DFT results

Calculations on substitutional N on the O site in amorphous Ga-Zn-O (Ga:Zn = 1:2) (O site, original bond lengths 1.85 Å (Ga) and 2.01, 2.01, 2.10 Å (Zn)) with DD-PBE0 (remark: a learned potential made the glass; not checked against measurements, and a related check on crystals missed; one site in one model; may include the glass's own relaxation) yield a (+/-) thermodynamic transition level below the conduction band edge of 2.13 eV and a (+/-) thermodynamic transition level above the valence band edge of 1.87 eV.